Calculated properties

| compound | space group | method | result |
|---|---|---|---|
| RbIn(SeO4)2 | R-3 | r2SCAN meta-GGA | conduction-band effective mass 0.57 m0 |
| Li3NpGe2Se6 | C2/m, no. 12 | r2SCAN meta-GGA | maximum local spin magnetic moment μ_spin within a sphere 3.03 Bohr magnetons |